Relaxed structures from a DFT study of these cases:
- an O vacancy with added H near the interface of Al2O3 on As-terminated In0.5Ga0.5As(001)
- an O vacancy near the interface of Al2O3 on As-terminated In0.5Ga0.5As(001)

They can include metastable forms and reference structures, such as a clean host or a free molecule. Learned potentials proposed many of the starting structures, and made any amorphous part.

A periodic cell (Al58As56Ga24H5In24O80, charge +2, net moment 1 μB), relaxed in r2SCAN:
247
Lattice="11.849 0 0 0 11.7451 0 -0.5169 -0.4714 31.2563" pbc="T T T"
As 7.947 2.064 0.242
As 4.131 4.702 0.22
As 0.907 0.732 0.255
As 8.157 7.73 0.27
As 10.679 4.891 0.412
H 5.227 5.746 0.38
As 0.697 6.556 0.492
As 9.611 9.716 0.628
As 3.995 9.943 0.651
In 11.811 2.8 1.561
Ga 8.549 0.032 1.746
In 5.761 2.984 1.685
In 5.986 8.651 1.691
Ga 2.63 11.683 1.745
Ga 2.607 5.711 1.887
Ga 9.047 5.969 1.892
In 11.687 8.647 1.89
As 4.161 1.407 3.084
As 10.103 1.431 3.097
As 7.421 4.461 3.103
As 4.144 7.258 3.117
As 1.425 4.144 3.31
As 1.437 10.152 3.279
As 7.336 10.23 3.274
As 10.17 7.327 3.537
In 11.633 -0.064 4.645
Ga 8.723 2.876 4.582
In 5.757 5.806 4.645
In 5.695 -0.038 4.675
Ga 2.881 2.81 4.717
Ga 2.842 8.705 4.694
In 11.752 5.688 4.794
Ga 8.722 8.809 4.814
As 1.46 1.343 6.117
As 7.364 1.418 6.08
As 4.218 4.306 6.142
As 10.053 4.269 6.157
As 1.497 7.234 6.159
As 7.317 7.286 6.151
As 4.163 10.197 6.151
As 10.114 10.247 6.208
Ga 2.794 -0.104 7.622
Ga 8.72 -0.029 7.597
In 5.806 2.85 7.627
In 11.711 2.818 7.593
Ga 2.842 5.768 7.603
Ga 8.701 5.796 7.588
In 11.722 8.713 7.619
In 5.76 8.751 7.655
As 1.453 4.318 9.039
As 4.182 1.373 9.065
As 10.099 1.383 9.064
As 7.366 4.348 9.089
As 4.173 7.23 9.068
As 10.079 7.253 9.051
As 1.454 10.182 9.095
As 7.382 10.24 9.067
In -0.16 -0.088 10.538
Ga 2.816 2.858 10.505
Ga 8.759 2.873 10.504
In 11.665 5.753 10.502
Ga 2.812 8.676 10.528
Ga 8.738 8.758 10.527
In 5.797 -0.061 10.565
In 5.743 5.788 10.572
As 4.227 10.119 11.947
As 1.426 1.431 11.962
As 7.405 1.459 11.996
As 4.159 4.286 12.035
As 10.127 4.26 12.009
As 1.395 7.219 11.964
As 7.36 7.279 11.978
As 10.114 10.204 12.022
Ga 2.833 -0.107 13.263
Ga 8.795 0.022 13.444
Ga 2.71 5.734 13.433
Ga 8.717 5.758 13.359
In 5.829 2.889 13.532
In -0.149 8.692 13.479
In 5.812 8.724 13.536
In -0.135 2.831 13.56
As 4.171 1.285 14.755
As 4.049 7.214 14.842
As 1.478 10.28 14.775
As 9.991 7.203 14.855
As 7.462 10.324 14.872
As 7.381 4.473 14.994
As 10.159 1.379 15.103
As 1.418 4.306 15.083
Ga 2.913 8.907 16.238
In 5.666 -0.155 16.334
Ga 2.859 2.643 16.336
Ga 8.827 8.848 16.32
Ga 8.706 2.947 16.407
In 11.546 5.828 16.414
In 5.594 5.856 16.435
In -0.063 -0.214 16.538
As 0.825 7.996 17.477
As 6.637 8.033 17.509
As 4.664 3.686 17.575
H 8.439 0.372 17.736
As 2.184 0.619 17.668
As 7.332 1.413 17.743
As 4.72 9.654 17.849
As 10.713 9.501 17.929
As 10.01 4.519 18.211
H 1.206 5.145 18.824
H 1.169 7.713 18.934
Al 3.233 3.839 19.4
O 1.423 4.576 19.595
Al -0.3 3.559 19.826
O 6.889 5.872 19.798
O 9.544 11.419 19.751
Al 1.438 0.772 19.905
O -0.062 1.807 19.922
Al 6.915 7.822 19.905
Al 8.641 5.685 19.967
Al 7.407 1.734 20.179
O 6.881 9.582 20.226
O 4.409 0.337 20.373
O 8.768 7.46 20.391
Al 10.334 0.947 20.532
O 9.112 2.281 20.527
O 3.826 5.22 20.489
Al 8.258 10.631 20.547
Al 5.549 10.811 20.609
Al 4.361 1.991 20.694
O 6.038 2.761 20.71
O 7.06 0.152 20.92
Al 5.5 5.717 20.856
Al 2.237 5.85 21.095
O 5.481 7.475 21.111
O 1.037 -0.291 21.195
O 2.664 7.525 21.45
O 0.466 6.323 21.538
O 11.164 3.786 21.557
O 8.744 4.918 21.595
Al 9.8 8.209 21.672
O -0.345 8.798 21.876
O 9.089 9.832 21.899
Al 9.291 3.27 22.022
Al 4.188 8.284 22.044
O 4.705 10.008 22.031
O 10.482 0.69 22.304
O 2.002 4.688 22.444
O 6.221 5.074 22.39
Al 1.077 7.802 22.406
Al 0.588 10.317 22.389
O 4.313 2.614 22.49
Al 6.114 3.268 22.451
O 7.751 2.51 22.647
Al 0.188 4.936 22.583
Al 7.896 5.845 22.916
Al 2.717 3.206 22.953
O 9.255 7.113 22.989
O 1.871 9.353 23.088
Al 9.691 10.779 23.257
Al 11.384 1.804 23.357
O 1.219 2.396 23.366
Al 4.757 10.937 23.593
O 10.079 2.967 23.66
O 4.097 7.676 23.743
O 5.858 0.702 23.761
O 11.37 10.669 23.839
O 8.433 -0.029 24.021
Al 7.443 1.431 24.013
O 1.247 7.198 24.086
O 3.502 0.473 24.157
O 7.069 7.008 24.234
O 6.055 3.111 24.306
O 11.444 5.108 24.276
O 8.285 4.797 24.375
O 6.096 9.96 24.386
Al 4.622 1.874 24.482
O 9.019 9.386 24.548
Al 8.781 7.66 24.628
Al 2.558 8.51 24.591
O 3.214 3.268 24.7
Al 5.386 7.142 24.809
Al 9.939 4.263 24.89
O 3.73 9.919 24.874
O -0.087 1.343 25.041
Al 7.676 10.399 24.979
Al 6.659 4.568 25.111
Al 1.458 2.326 25.28
O 5.108 5.439 25.298
Al 0.809 5.992 25.328
Al -0.171 -0.356 25.419
Al 2.984 -0.353 25.702
O 7.872 1.624 25.802
Al 3.616 4.584 25.875
O 9.557 6.887 25.946
O 2.467 5.845 25.966
Al 5.286 9.804 26.009
O 1.319 10.691 25.971
O 2.422 1.251 26.32
O 4.917 1.915 26.296
O 0.932 3.655 26.263
O 5.311 8.045 26.339
O 9.842 3.407 26.432
O 2.2 8.38 26.358
O 10.272 -0.037 26.49
Al 9.508 1.61 26.59
O 7.071 10.224 26.615
Al 6.539 2.269 26.78
O 6.8 4.032 26.761
O 0.276 6.637 26.899
O 4.381 11.06 26.905
Al 10.573 7.476 27.23
O 11.12 9.179 27.273
Al 1.105 9.496 27.373
O 3.484 3.799 27.493
Al 2.112 6.906 27.501
Al 3.471 1.98 27.572
Al 1.073 3.616 28.006
Al 10.58 10.749 27.999
Al 5.189 7.556 28.064
Al 9.669 3.656 28.279
O 3.814 6.467 28.269
Al 7.65 9.97 28.277
O 9.355 1.881 28.359
O 6.873 1.956 28.441
Al 6.738 4.782 28.36
O 6.571 6.518 28.444
O 8.363 8.414 28.368
O 0.412 11.064 28.411
O 1.814 2.083 28.637
O 11.319 4.05 28.699
O 1.65 5.251 28.718
O 1.738 8.374 28.716
O 9.014 11.06 28.739
Al 4.722 11.173 28.669
O 8.447 4.854 28.766
O 10.311 6.707 28.829
O 4.667 9.085 28.805
O 4.42 1.281 28.939
Al 3.601 4.837 29.008
O 6.509 11.115 29.043
Al 8.416 6.807 29.081
Al 7.986 0.759 29.218
O 5.407 4.036 29.231
O 2.923 10.976 29.173
Al 1.506 0.41 29.359
Al -0.134 5.678 29.375
Al 3.03 9.22 29.576
Al 5.652 2.297 29.718
H 9.523 9.415 30.453

A periodic cell (Al58As56Ga24H5In24O80, charge +2, net moment 1 μB), relaxed in r2SCAN:
247
Lattice="11.849 0 0 0 11.7451 0 -0.5169 -0.4714 31.2563" pbc="T T T"
As 7.942 2.068 0.226
As 4.144 4.721 0.236
As 0.908 0.742 0.263
As 8.156 7.744 0.275
As 10.703 4.925 0.422
H 5.239 5.768 0.376
As 0.722 6.588 0.497
As 9.613 9.733 0.627
As 3.99 9.947 0.655
In -0.023 2.822 1.564
Ga 8.555 0.053 1.749
In 5.772 3.004 1.688
In 5.993 8.676 1.698
Ga 2.636 11.7 1.751
Ga 2.622 5.738 1.899
Ga 9.058 5.996 1.899
In 11.697 8.675 1.891
As 4.169 1.43 3.091
As 10.109 1.459 3.101
As 7.433 4.483 3.11
As 4.153 7.287 3.133
As 1.435 4.171 3.319
As 1.442 10.179 3.293
As 7.342 10.256 3.282
As 10.18 7.358 3.543
Ga 8.733 2.905 4.593
In 5.703 -0.01 4.685
In 11.639 -0.032 4.655
Ga 2.891 2.837 4.726
In 5.769 5.832 4.655
Ga 2.848 8.735 4.71
In 11.761 5.718 4.803
Ga 8.731 8.839 4.823
As 1.467 1.375 6.132
As 7.37 1.45 6.093
As 4.226 4.337 6.156
As 10.061 4.303 6.172
As 1.502 7.266 6.176
As 7.325 7.317 6.165
As 4.17 10.231 6.169
As 10.119 10.281 6.222
Ga 2.801 -0.066 7.641
Ga 8.727 0.007 7.613
In 5.816 2.884 7.643
In 11.722 2.856 7.61
Ga 2.85 5.802 7.618
Ga 8.71 5.832 7.607
In -0.122 8.748 7.635
In 5.769 8.784 7.67
As 4.188 1.415 9.088
As 10.107 1.422 9.081
As 1.461 4.358 9.061
As 7.374 4.383 9.109
As 4.18 7.266 9.086
As 10.083 7.293 9.074
As 1.459 10.219 9.114
As 7.388 10.278 9.087
Ga 2.829 2.907 10.533
Ga 8.771 2.913 10.527
In 11.671 5.794 10.526
Ga 2.816 8.712 10.546
In -0.154 -0.047 10.556
In 5.802 -0.022 10.586
In 5.75 5.825 10.592
Ga 8.743 8.8 10.553
As 1.431 1.477 11.98
As 7.41 1.501 12.017
As 10.132 4.307 12.039
As 1.401 7.261 11.991
As 7.361 7.321 12.002
As 4.227 10.158 11.968
As 10.122 10.251 12.049
As 4.167 4.34 12.074
Ga 2.835 -0.061 13.278
Ga 8.721 5.81 13.392
Ga 8.798 0.072 13.47
Ga 2.709 5.786 13.479
In -0.145 8.733 13.506
In -0.114 2.885 13.585
In 5.852 2.943 13.56
In 5.804 8.757 13.559
As 4.191 1.317 14.764
As 1.49 10.329 14.806
As 10.011 7.239 14.888
As 4.038 7.28 14.905
As 7.471 10.344 14.887
As 7.383 4.535 15.03
As 10.155 1.449 15.118
As 1.432 4.348 15.129
In 5.709 -0.098 16.332
Ga 2.953 2.72 16.342
Ga 2.864 8.945 16.317
Ga 8.826 8.87 16.349
In -0.136 -0.224 16.509
Ga 8.749 3.053 16.462
In 5.56 5.875 16.484
In 11.569 5.874 16.481
As 0.797 8.054 17.534
As 6.628 8.061 17.559
H 8.466 0.417 17.701
As 1.965 0.836 17.733
As 7.362 1.462 17.716
As 4.686 3.713 17.669
As 4.755 9.734 17.907
As 10.69 9.55 17.971
As 10.012 4.591 18.225
H 0.433 1.562 18.95
H 1.137 7.772 18.983
Al 3.12 3.862 19.433
O -0.234 1.954 19.616
Al -0.157 3.746 19.813
O 1.47 4.53 19.775
O 6.862 5.854 19.827
O 9.44 11.43 19.795
Al 2.421 0.217 19.973
Al 8.619 5.655 19.962
Al 6.894 7.782 19.951
Al 7.403 1.696 20.144
O 6.857 9.524 20.3
O 4.183 0.327 20.418
Al 10.345 0.98 20.424
O 8.751 7.422 20.393
O 9.068 2.252 20.522
O 3.821 5.194 20.536
Al 5.456 10.72 20.514
Al 8.188 10.621 20.616
Al 4.361 2.081 20.711
O 6.051 2.716 20.724
O 6.895 0.123 20.832
Al 5.468 5.692 20.887
Al 2.14 5.793 21.014
O 5.44 7.449 21.14
O 1.343 11.268 21.099
O 2.585 7.489 21.416
O 11.189 3.733 21.559
O 8.755 4.88 21.587
O 0.359 6.308 21.569
Al 9.793 8.151 21.653
O 11.47 8.802 21.853
O 9.047 9.766 21.926
Al 9.322 3.228 21.999
Al 4.104 8.241 22.032
O 4.622 9.992 21.99
O 10.794 0.733 22.108
Al 0.577 10.326 22.327
O 6.236 5.039 22.402
Al 1.03 7.772 22.408
O 4.34 2.623 22.514
Al 6.152 3.234 22.472
O 2.013 4.788 22.53
Al 0.189 4.907 22.606
O 7.774 2.463 22.658
Al 7.906 5.791 22.905
Al 2.76 3.3 22.961
O 9.22 7.094 23.004
O 1.822 9.329 23.092
Al -0.377 1.836 23.26
O 1.28 2.464 23.345
Al 9.638 10.5 23.392
O 10.092 2.901 23.643
Al 4.731 10.906 23.576
O 4.05 7.653 23.739
O 5.869 0.665 23.76
O 11.333 10.631 23.815
O 8.443 -0.114 23.989
Al 7.471 1.371 24.004
O 3.507 0.458 24.146
O 1.188 7.198 24.11
O 6.078 3.088 24.323
O 11.425 5.071 24.295
O 7.037 6.922 24.275
O 8.304 4.761 24.369
O 6.057 9.91 24.369
Al 4.63 1.859 24.478
Al 2.506 8.496 24.588
O 8.951 9.304 24.62
O 3.242 3.263 24.714
Al 8.735 7.564 24.667
Al 5.337 7.109 24.805
O -0.015 1.318 24.943
Al 9.944 4.189 24.872
O 3.699 9.901 24.862
Al 7.61 10.372 24.992
Al 6.66 4.578 25.101
Al 1.486 2.326 25.248
O 5.087 5.412 25.307
Al 0.789 5.965 25.337
Al -0.156 -0.347 25.368
Al 2.969 -0.363 25.691
O 7.875 1.562 25.793
Al 3.603 4.572 25.893
O 2.453 5.834 25.973
O 9.535 6.846 25.991
Al 5.231 9.768 26.003
O 1.305 10.676 25.961
O 2.423 1.241 26.308
O 4.918 1.885 26.293
O 0.937 3.634 26.257
O 5.275 8.014 26.335
O 9.839 3.363 26.427
O 2.185 8.369 26.364
O 10.305 -0.03 26.462
Al 9.497 1.582 26.597
O 7.015 10.196 26.618
Al 6.541 2.258 26.749
O 6.812 4.02 26.749
O 0.267 6.612 26.917
O 4.35 11.033 26.904
Al 10.569 7.454 27.249
O 11.108 9.16 27.268
Al 1.093 9.485 27.372
O 3.479 3.778 27.503
Al 2.098 6.895 27.504
Al 3.469 1.96 27.566
Al 1.065 3.592 28.001
Al 10.579 10.738 27.972
Al 5.175 7.532 28.065
Al 9.66 3.636 28.271
O 3.798 6.448 28.276
Al 7.628 9.949 28.273
O 6.868 1.935 28.414
O 9.349 1.86 28.364
Al 6.733 4.761 28.353
O 6.561 6.498 28.444
O 8.346 8.398 28.37
O 0.405 11.043 28.413
O 1.807 2.059 28.632
O 11.308 4.029 28.693
O 1.642 5.217 28.733
O 1.727 8.361 28.72
O 9 11.049 28.689
Al 4.71 11.155 28.666
O 8.441 4.833 28.769
O 10.302 6.693 28.85
O 4.657 9.066 28.805
O 4.414 1.261 28.935
Al 3.585 4.819 29.016
O 6.499 11.099 29.047
Al 8.407 6.791 29.083
Al 7.975 0.742 29.203
O 5.404 4.015 29.227
O 2.915 10.96 29.181
Al 1.498 0.394 29.358
Al -0.146 5.651 29.388
Al 3.021 9.205 29.578
Al 5.655 2.277 29.697
H 9.518 9.436 30.449

A periodic cell (Al58As56Ga24H5In24O80, charge +1), relaxed in r2SCAN:
247
Lattice="11.849 0 0 0 11.7451 0 -0.5169 -0.4714 31.2563" pbc="T T T"
As 0.916 0.719 0.241
As 7.947 2.048 0.249
As 4.141 4.71 0.231
As 8.125 7.747 0.262
As 10.68 4.868 0.425
H 5.255 5.732 0.396
As 0.703 6.534 0.528
As 3.474 9.35 0.645
As 9.615 9.704 0.639
In -0.026 2.767 1.565
In 5.806 8.73 1.558
Ga 2.661 11.472 1.609
In 5.74 2.944 1.705
Ga 8.54 0.007 1.76
Ga 2.646 5.731 1.933
Ga 9.022 5.958 1.873
In 11.705 8.637 1.906
As 4.121 1.309 3.02
As 10.107 1.399 3.114
As 7.414 4.428 3.117
As 4.214 7.208 3.197
As 7.272 10.178 3.216
As 1.437 4.121 3.308
As 1.421 10.148 3.322
As 10.155 7.301 3.528
In 5.685 -0.064 4.645
Ga 8.72 2.847 4.581
Ga 2.877 2.737 4.682
In 5.75 5.737 4.699
Ga 2.84 8.658 4.688
In 11.618 11.646 4.676
In 11.747 5.66 4.782
Ga 8.677 8.771 4.778
As 1.455 1.313 6.138
As 7.354 1.38 6.083
As 4.203 4.22 6.165
As 10.053 4.246 6.166
As 1.487 7.2 6.172
As 7.318 7.246 6.173
As 4.161 10.172 6.154
As 10.071 10.203 6.206
Ga 8.707 -0.062 7.6
In 5.804 2.797 7.644
In 11.713 2.8 7.601
Ga 2.835 5.72 7.599
Ga 8.71 5.774 7.604
In 11.704 8.681 7.611
Ga 2.8 11.61 7.629
In 5.756 8.726 7.652
As 4.184 1.334 9.102
As 10.098 1.355 9.071
As 1.453 4.289 9.068
As 7.368 4.313 9.101
As 4.17 7.195 9.07
As 10.082 7.229 9.083
As 1.447 10.147 9.099
As 7.378 10.208 9.089
In -0.153 -0.11 10.539
Ga 2.824 2.835 10.529
Ga 8.766 2.849 10.515
In 11.671 5.73 10.527
Ga 2.81 8.642 10.529
Ga 8.739 8.736 10.548
In 5.804 -0.095 10.592
In 5.747 5.762 10.575
As 1.427 1.408 11.983
As 7.416 1.436 12.021
As 10.128 4.239 12.037
As 1.405 7.195 11.995
As 7.359 7.252 12
As 4.223 10.085 11.967
As 10.129 10.188 12.045
As 4.167 4.275 12.067
Ga 2.841 -0.127 13.275
Ga 8.723 5.745 13.388
Ga 8.82 0.014 13.467
Ga 2.714 5.716 13.474
In -0.141 8.671 13.502
In -0.118 2.823 13.583
In 5.848 2.878 13.55
In 5.805 8.69 13.554
As 4.184 1.266 14.769
As 1.501 10.259 14.803
As 4.05 7.199 14.904
As 10.023 7.167 14.887
As 7.485 10.287 14.871
As 7.397 4.454 15.028
As 10.18 1.381 15.142
As 1.424 4.29 15.129
In 5.717 -0.165 16.312
Ga 8.854 8.821 16.323
Ga 2.887 8.876 16.305
Ga 2.89 2.632 16.356
In -0.057 -0.25 16.543
Ga 8.756 2.974 16.468
In 5.596 5.809 16.474
In 11.567 5.807 16.501
As 0.806 7.996 17.53
As 6.667 8.002 17.522
H 8.45 0.37 17.74
As 2.184 0.619 17.723
As 7.346 1.413 17.737
As 4.661 3.649 17.653
As 4.786 9.648 17.874
As 10.708 9.507 17.95
As 10.027 4.515 18.261
H 1.139 7.718 18.983
H 3.894 0.23 19.353
Al 3.102 3.93 19.379
O 9.545 -0.253 19.761
O 1.456 4.542 19.781
O 6.891 5.874 19.833
Al 1.367 0.884 19.924
O -0.091 1.905 19.916
Al -0.152 3.705 19.874
Al 6.947 7.791 19.913
Al 8.651 5.674 19.987
O 4.501 0.389 20.121
Al 7.398 1.73 20.168
O 6.964 9.545 20.222
O 8.792 7.45 20.395
Al 10.316 1.044 20.528
O 9.061 2.322 20.538
O 3.828 5.205 20.513
Al 8.294 10.649 20.547
Al 5.602 10.711 20.5
Al 4.323 2.118 20.648
O 6.03 2.738 20.717
O 7.012 0.127 20.871
Al 5.474 5.741 20.873
Al 2.146 5.796 21.022
O 5.457 7.509 21.086
O 1.057 -0.232 21.192
O 2.621 7.494 21.384
O 11.155 3.79 21.609
O 8.739 4.936 21.622
O 0.385 6.336 21.56
Al 9.825 8.213 21.67
O -0.328 8.836 21.838
O 9.12 9.851 21.89
O 4.675 10.068 21.942
Al 9.291 3.294 22.044
Al 4.122 8.304 21.99
O 10.482 0.754 22.297
O 6.211 5.09 22.395
Al 1.073 7.808 22.359
Al 0.607 10.343 22.359
O 4.285 2.647 22.452
Al 6.108 3.281 22.455
O 1.995 4.778 22.529
Al 0.174 4.963 22.628
O 7.745 2.532 22.661
Al 7.89 5.87 22.93
Al 2.712 3.28 22.976
O 9.265 7.133 22.992
O 1.918 9.371 23.006
Al 9.707 10.811 23.246
Al 11.386 1.87 23.351
O 1.225 2.446 23.37
Al 4.762 10.958 23.562
O 5.852 0.732 23.726
O 10.058 3 23.701
O 4.09 7.705 23.695
O 11.386 10.688 23.809
O 8.429 -0.009 23.999
Al 7.439 1.453 24.021
O 3.503 0.493 24.133
O 1.217 7.275 24.065
O 7.066 7.055 24.207
O 6.035 3.127 24.302
O 11.429 5.149 24.315
O 6.101 9.986 24.346
O 8.262 4.829 24.397
Al 4.615 1.888 24.496
Al 2.557 8.544 24.55
O 9.035 9.412 24.533
Al 8.788 7.686 24.627
O 3.233 3.282 24.708
Al 5.375 7.164 24.772
O 3.74 9.942 24.83
Al 9.923 4.305 24.926
O -0.073 1.353 25.014
Al 7.681 10.413 24.953
Al 6.637 4.577 25.12
Al 1.461 2.331 25.287
O 5.096 5.466 25.279
Al 0.786 6.087 25.313
Al -0.167 -0.338 25.397
Al 2.993 -0.339 25.683
O 7.865 1.637 25.807
Al 3.601 4.613 25.879
O 2.433 5.857 25.942
O 9.561 6.908 25.944
O 1.328 10.699 25.925
Al 5.291 9.815 25.981
O 2.438 1.256 26.314
O 4.928 1.912 26.296
O 0.928 3.626 26.292
O 5.302 8.06 26.306
O 2.215 8.397 26.31
O 10.279 -0.006 26.473
O 9.825 3.433 26.458
Al 9.504 1.635 26.6
O 7.079 10.214 26.584
Al 6.538 2.28 26.802
O 6.778 4.046 26.767
O 0.269 6.691 26.895
O 4.388 11.065 26.877
Al 10.552 7.511 27.253
O 11.121 9.212 27.253
Al 1.115 9.512 27.339
O 3.498 3.817 27.488
Al 2.107 6.94 27.485
Al 3.473 1.996 27.578
Al 1.069 3.62 28.024
Al 5.18 7.579 28.043
Al 10.601 10.781 27.988
O 3.81 6.479 28.234
Al 7.675 9.967 28.248
Al 9.666 3.667 28.313
O 8.41 8.413 28.328
O 9.362 1.887 28.37
Al 6.732 4.811 28.364
O 6.566 6.549 28.43
O 0.441 11.092 28.369
O 6.887 1.976 28.458
O 1.836 2.094 28.644
Al 4.731 11.169 28.65
O 11.32 4.059 28.721
O 1.65 5.26 28.721
O 1.751 8.407 28.658
O 9.027 11.066 28.719
O 8.44 4.873 28.771
O 10.324 6.715 28.846
O 4.677 9.116 28.778
O 4.442 1.291 28.924
Al 3.594 4.861 29.01
O 6.529 11.117 29.008
Al 8.425 6.825 29.106
Al 7.984 0.752 29.225
O 5.41 4.055 29.236
O 2.948 10.997 29.172
Al 1.526 0.414 29.361
Al -0.127 5.684 29.407
Al 3.035 9.237 29.586
Al 5.654 2.314 29.731
H 9.537 9.425 30.469

A periodic cell (Al58As56Ga24H5In24O80, charge +1), relaxed in r2SCAN:
247
Lattice="11.849 0 0 0 11.7451 0 -0.5169 -0.4714 31.2563" pbc="T T T"
As 0.895 0.707 0.224
As 7.964 2.074 0.244
As 4.142 4.703 0.23
As 8.116 7.743 0.253
As 10.669 4.854 0.416
H 5.258 5.721 0.41
As 0.693 6.523 0.539
As 3.456 9.332 0.637
As 9.607 9.699 0.634
In 11.806 2.752 1.56
In 5.787 8.723 1.56
Ga 2.638 11.454 1.598
In 5.73 2.923 1.703
Ga 8.533 0.005 1.751
Ga 2.638 5.715 1.933
Ga 9.006 5.941 1.862
In 11.685 8.624 1.915
As 4.103 1.288 3.005
As 10.094 1.386 3.111
As 7.398 4.413 3.111
As 4.2 7.192 3.194
As 7.262 10.17 3.204
As 1.425 4.102 3.299
As 1.404 10.135 3.318
As 10.133 7.279 3.522
Ga 8.701 2.829 4.578
In 5.664 11.661 4.637
Ga 2.858 2.713 4.675
In 5.731 5.715 4.696
Ga 2.821 8.639 4.683
In 11.597 11.626 4.675
In 11.729 5.638 4.775
Ga 8.656 8.751 4.771
As 1.437 1.291 6.129
As 7.333 1.359 6.072
As 4.143 10.15 6.144
As 4.183 4.195 6.155
As 10.035 4.224 6.158
As 1.467 7.179 6.162
As 7.298 7.225 6.165
As 10.05 10.179 6.198
Ga 8.683 -0.088 7.593
In 5.782 2.771 7.639
In 11.692 2.776 7.593
Ga 2.812 5.695 7.59
Ga 8.689 5.75 7.596
In 5.732 8.701 7.646
In 11.681 8.656 7.606
Ga 2.777 11.584 7.621
As 4.16 1.304 9.09
As 10.077 1.328 9.057
As 1.431 4.263 9.057
As 7.346 4.289 9.089
As 4.147 7.168 9.058
As 10.06 7.201 9.073
As 1.425 10.121 9.09
As 7.353 10.182 9.078
In 11.672 -0.137 10.532
Ga 2.8 2.804 10.518
Ga 8.745 2.82 10.501
In 11.647 5.701 10.52
Ga 2.786 8.611 10.522
Ga 8.712 8.707 10.538
In 5.775 -0.127 10.586
In 5.723 5.736 10.565
As 1.405 1.379 11.972
As 7.391 1.408 12
As 4.146 4.241 12.048
As 10.103 4.206 12.025
As 1.385 7.16 11.984
As 7.332 7.223 11.992
As 4.199 10.049 11.96
As 10.099 10.158 12.027
Ga 2.815 -0.162 13.268
Ga 8.782 -0.021 13.449
Ga 8.696 5.71 13.376
In 5.829 2.849 13.534
Ga 2.697 5.676 13.462
In -0.168 8.642 13.48
In -0.14 2.794 13.575
In 5.778 8.655 13.557
As 4.175 1.235 14.747
As 1.455 10.234 14.781
As 9.994 7.139 14.862
As 4.023 7.152 14.898
As 7.448 10.267 14.865
As 7.367 4.424 15.027
As 10.143 1.346 15.113
As 1.414 4.249 15.12
In 5.668 -0.202 16.329
Ga 8.812 8.784 16.299
Ga 2.877 8.875 16.27
Ga 2.847 2.545 16.352
Ga 8.726 2.926 16.446
In 5.567 5.775 16.49
In 11.56 5.791 16.462
In -0.092 11.492 16.54
As 0.781 7.984 17.497
As 6.619 7.993 17.505
As 4.646 3.573 17.639
As 2.18 0.505 17.655
H 8.448 0.321 17.759
As 7.34 1.363 17.751
As 10.665 9.473 17.916
As 4.715 9.627 17.866
As 10.04 4.505 18.241
H 1.102 7.684 18.95
Al 3.128 3.933 19.37
O 9.644 -0.249 19.84
O 0.051 1.963 19.828
Al -0.099 3.761 19.846
O 1.5 4.6 19.76
O 6.91 5.878 19.791
Al 1.659 1.084 19.882
Al 8.658 5.675 19.943
Al 6.948 7.842 19.89
Al 7.408 1.754 20.175
O 6.962 9.61 20.216
O 4.467 0.364 20.382
Al 10.377 1.172 20.391
O 8.799 7.451 20.37
O 9.082 2.381 20.489
O 3.862 5.205 20.498
Al 8.338 10.675 20.573
Al 5.606 10.825 20.599
Al 4.36 2.029 20.67
O 6.046 2.778 20.705
Al 5.515 5.729 20.839
O 7.111 0.171 20.942
Al 2.192 5.835 20.99
O 5.507 7.495 21.09
O 1.065 -0.078 21.309
O 2.666 7.527 21.389
O 0.412 6.382 21.534
H 0.288 0.509 21.636
O 11.204 3.842 21.594
O 8.761 4.956 21.597
Al 9.845 8.167 21.63
O -0.315 8.846 21.839
O 9.12 9.788 21.918
Al 9.331 3.32 22.018
Al 4.194 8.292 21.998
O 4.737 10.02 22.014
O 10.819 1.019 22.118
Al 6.136 3.289 22.443
O 6.237 5.098 22.379
Al 1.118 7.821 22.352
Al 0.575 10.317 22.407
O 4.314 2.698 22.456
O 2.039 4.853 22.517
O 7.787 2.528 22.642
Al 0.214 5.017 22.612
Al 7.887 5.873 22.893
Al 2.775 3.371 22.988
O 9.269 7.144 23
O 1.907 9.405 23.018
Al 11.441 2.054 23.359
O 1.285 2.557 23.395
Al 9.612 10.489 23.426
Al 4.773 10.971 23.573
O 5.886 0.735 23.735
O 10.056 3.079 23.703
O 4.095 7.712 23.71
O 11.315 10.735 23.785
O 8.465 -0.077 23.999
Al 7.492 1.419 23.981
O 3.528 0.518 24.138
O 1.242 7.291 24.06
O 7.053 7.06 24.206
O 6.065 3.144 24.288
O -0.387 5.181 24.3
O 8.268 4.875 24.387
O 6.091 10.002 24.403
Al 4.65 1.912 24.484
Al 2.573 8.558 24.555
O 3.277 3.324 24.725
Al 8.755 7.595 24.661
O 8.967 9.338 24.663
Al 5.373 7.173 24.791
O 3.731 9.963 24.843
Al 9.93 4.387 24.94
O -0.038 1.422 24.986
Al 7.637 10.434 25.045
Al 6.653 4.587 25.113
Al 1.51 2.391 25.286
O 5.119 5.477 25.301
Al 0.824 6.092 25.314
Al -0.16 -0.257 25.368
Al 2.991 -0.307 25.68
O 7.893 1.627 25.776
Al 3.629 4.639 25.908
O 2.473 5.895 25.948
O 1.312 10.73 25.883
O 9.587 6.826 25.95
Al 5.252 9.824 26.019
O 2.446 1.287 26.313
O 4.946 1.927 26.291
O 0.961 3.682 26.289
O 5.291 8.068 26.321
O 2.214 8.427 26.309
O 10.294 0.029 26.45
O 9.837 3.468 26.452
Al 9.519 1.673 26.591
O 7.038 10.234 26.655
Al 6.564 2.282 26.778
O 6.811 4.047 26.757
O 0.29 6.705 26.884
O 4.364 11.09 26.898
O 11.112 9.216 27.229
Al 10.571 7.501 27.251
Al 1.108 9.535 27.319
O 3.509 3.832 27.506
Al 2.116 6.965 27.495
Al 3.492 2.009 27.583
Al 1.09 3.643 28.027
Al 10.604 10.793 27.963
Al 5.186 7.589 28.06
Al 9.684 3.688 28.317
O 3.816 6.495 28.252
O 8.419 8.418 28.325
Al 7.668 9.97 28.303
O 0.448 11.102 28.339
O 9.379 1.909 28.359
O 6.9 1.965 28.434
Al 6.748 4.821 28.352
O 6.576 6.557 28.418
O 1.842 2.106 28.64
O 1.746 8.433 28.648
O 11.339 4.072 28.719
O 1.659 5.284 28.728
O 9.033 11.081 28.701
Al 4.734 11.189 28.673
O 8.454 4.891 28.766
O 10.343 6.723 28.847
O 4.677 9.133 28.777
O 4.456 1.308 28.93
Al 3.608 4.875 29.029
Al 8.438 6.832 29.114
O 6.529 11.123 29.062
Al 8.001 0.769 29.229
O 5.434 4.065 29.232
O 2.951 11.017 29.192
Al 1.522 0.426 29.358
Al -0.114 5.691 29.425
Al 3.029 9.254 29.588
Al 5.682 2.325 29.724
H 9.548 9.415 30.467
